TASK run on monoclinic Au2NiLa2 in #12, (001) facet, film 10.5 angstroms in thickness finished: density of electronic states g(E) within roughly 0.2 eV on either side of the Fermi level = 0.738 states/eV per atom
r2SCAN+rVV10 run on tetragonal PdFe4Hf5 in #123, (101) facet, film 6.0 angstroms in thickness finished: density of electronic states g(E) within roughly 0.2 eV on either side of the Fermi level = 0.687 states/eV per atom
LDA run on MgZrPd2, (110) film, about 9 Å thick (remark: doubtful) finished: density of electronic states g(E) within roughly 0.2 eV on either side of the Fermi level = 0.686 states/eV per atom
HSE06 run on tetragonal AgZr5 in #123 finished: density of electronic states g(E) within roughly 0.2 eV on either side of the Fermi level = 0.857 states/eV per atom
PBEsol run on monoclinic FeSeO in #14, (010) facet, film 5.2 angstroms in thickness finished: density of electronic states g(E) within roughly 0.2 eV on either side of the Fermi level = 0.740 states/eV per atom, spin polarization P close to the Fermi level = 9.65 %, maximum local spin moment = 1.516 Bohr magnetons
optB86b-vdW run on MgLaAgIn in F-43m, (110) surface, 10.3 Å film (remark: doubtful) finished: density of electronic states g(E) within roughly 0.2 eV on either side of the Fermi level = 0.692 states/eV per atom
r²SCAN run on InSn2, (001) film, about 7 Å thick, with Pb for the outermost Sn (remark: doubtful) finished: density of electronic states g(E) within roughly 0.2 eV on either side of the Fermi level = 0.536 states/eV per atom
HISS run on rhombohedral Nb2Ti2C3N in #166 finished: density of electronic states g(E) within roughly 0.2 eV on either side of the Fermi level = 0.264 states/eV per atom
LDA run on tetragonal IrMgGe in #129 finished: density of electronic states g(E) within roughly 0.2 eV on either side of the Fermi level = 0.412 states/eV per atom
r2SCAN+rVV10 run on hexagonal Sn2Al3CoZr3 in #189 finished: density of electronic states g(E) within roughly 0.2 eV on either side of the Fermi level = 0.358 states/eV per atom, spin polarization P close to the Fermi level = -13.70 %, maximum local spin moment = 1.085 Bohr magnetons
r2SCAN+D3(BJ)-ATM+SOC run on hexagonal Ga3AuLa3Ge2 in #189, (10-10) facet, film 12.6 angstroms in thickness finished: density of electronic states g(E) within roughly 0.2 eV on either side of the Fermi level = 0.383 states/eV per atom
LDA run on tetragonal AlRu2Nb in #123 finished: density of electronic states g(E) within roughly 0.2 eV on either side of the Fermi level = 0.332 states/eV per atom, Fermi velocity averaged over the Fermi surface = 4.311 10⁵ m/s
BEEF-vdW run on BaSrAu4 in Immm, (100) surface, 4.7 Å film (remark: doubtful) finished: density of electronic states g(E) within roughly 0.2 eV on either side of the Fermi level = 0.368 states/eV per atom
PBEsol run on Ti2Nb2CN3 in P4mm, (110) surface, 8.7 Å film finished: density of electronic states g(E) within roughly 0.2 eV on either side of the Fermi level = 0.447 states/eV per atom
PBEsol run on monoclinic Al4Ni2Co in #12, (100) facet, film 4.4 angstroms in thickness finished: density of electronic states g(E) within roughly 0.2 eV on either side of the Fermi level = 0.460 states/eV per atom
PBEsol run on hexagonal GaCuTi4N2 in #187 finished: density of electronic states g(E) within roughly 0.2 eV on either side of the Fermi level = 0.601 states/eV per atom, Hill-averaged shear modulus GH = 66.86 GPa, E_VRH = 177.3 GPa, elastic tensor component C11 = 309.0 GPa, elastic tensor component C12 = 95.13 GPa, elastic tensor component C13 = 109.1 GPa
optB88-vdW run on tetragonal NiIr2O6 in #136, (001) facet, film 13.9 angstroms in thickness finished: density of electronic states g(E) within roughly 0.2 eV on either side of the Fermi level = 0.600 states/eV per atom, spin polarization P close to the Fermi level = -7.31 %, maximum local spin moment = 1.255 Bohr magnetons
PBEsol run on monoclinic Sn5Se5S in #12, (010) facet, film 8.7 angstroms in thickness finished: density of electronic states g(E) within roughly 0.2 eV on either side of the Fermi level = 0.446 states/eV per atom
HSEsol run on tetragonal Co2TaTi in #123, (110) facet, film 4.0 angstroms in thickness finished: density of electronic states g(E) within roughly 0.2 eV on either side of the Fermi level = 0.746 states/eV per atom
r²SCAN run on tetragonal Cr2MoNbC2 in #99, (110) facet, film 8.6 angstroms in thickness finished: density of electronic states g(E) within roughly 0.2 eV on either side of the Fermi level = 0.672 states/eV per atom
PBEsol run on tetragonal Cu2MoTi5 in #139, (100) facet, film 11.1 angstroms in thickness finished: density of electronic states g(E) within roughly 0.2 eV on either side of the Fermi level = 1.441 states/eV per atom
LDA run on orthorhombic In2PdSc in #63, (001) facet, film 10.9 angstroms in thickness finished: density of electronic states g(E) within roughly 0.2 eV on either side of the Fermi level = 0.627 states/eV per atom
MS-B86bl run on Ru3V, (111)-oriented slab, thickness ≈ 9 Å, Ir substituted for the outermost Ru (remark: doubtful) finished: density of electronic states g(E) within roughly 0.2 eV on either side of the Fermi level = 1.036 states/eV per atom
r2SCAN+D3(BJ)-ATM run on Sc4Ag2InAl in R-3m finished: density of electronic states g(E) within roughly 0.2 eV on either side of the Fermi level = 0.669 states/eV per atom
r2SCAN+D3(BJ) run on orthorhombic LaTe2S in #63, 2D sheet, 1L finished: density of electronic states g(E) within roughly 0.2 eV on either side of the Fermi level = 0.158 states/eV per atom
r2SCAN+rVV10 run on tetragonal Al2AgCo in #119, (100) facet, film 9.1 angstroms in thickness (remark: doubtful) finished: density of electronic states g(E) within roughly 0.2 eV on either side of the Fermi level = 0.606 states/eV per atom
HSE06 run on hexagonal InAuSc in #187, (11-20) facet, film 4.7 angstroms in thickness (remark: doubtful) finished: density of electronic states g(E) within roughly 0.2 eV on either side of the Fermi level = 0.965 states/eV per atom
LDA run on rhombohedral Sn2Ca in #166 finished: density of electronic states g(E) within roughly 0.2 eV on either side of the Fermi level = 0.203 states/eV per atom, Fermi velocity averaged over the Fermi surface = 4.782 10⁵ m/s
WC run on Ti3Ga in Pmmn, (100) surface, 6.9 Å film finished: density of electronic states g(E) within roughly 0.2 eV on either side of the Fermi level = 1.408 states/eV per atom
HISS run on tetragonal titanium(II) telluride in #129, 2D sheet, 1L finished: density of electronic states g(E) within roughly 0.2 eV on either side of the Fermi level = 0.489 states/eV per atom
PBEsol run on Al6Ni3PtCo2, (100)-oriented slab, t_film ≈ 12 Å, surface ∥ parent {102}_tet, Cu replacing the outermost Co finished: density of electronic states g(E) within roughly 0.2 eV on either side of the Fermi level = 0.424 states/eV per atom, spin polarization P close to the Fermi level = 0.80 %, maximum local spin moment = 0.323 Bohr magnetons
HSE06 run on tetragonal GaAu2MgBa in #119, (100) facet, film 4.4 angstroms in thickness (remark: doubtful) finished: density of electronic states g(E) within roughly 0.2 eV on either side of the Fermi level = 0.353 states/eV per atom